{"compound": "La2PtGe3", "space_group": "Pmm2", "system": "K incorporated on the La sublattice (next to 8 Ge and 4 Pt), 1/8 substitution", "method": "r2SCAN+SOC", "density of electronic states g(E) within roughly 0.4 eV on either side of the Fermi level [states/eV per atom]": 0.391}
{"compound": "modified-fluorite RuO2", "method": "AM05", "density of electronic states g(E) within roughly 0.4 eV on either side of the Fermi level [states/eV per atom]": 0.558}
{"compound": "A15 Ta3Au", "method": "DFT (LDA)", "density of electronic states g(E) within roughly 0.4 eV on either side of the Fermi level [states/eV per atom]": 1.122}
{"compound": "Sr3Mg2Au4Ga2", "space_group": "P-3m1", "system": "neutral Sr vacancy defect (next to 6 Au, 3 Ga and 3 Mg), supercell of 44 atoms", "method": "optB88-vdW", "density of electronic states g(E) within roughly 0.4 eV on either side of the Fermi level [states/eV per atom]": 0.495}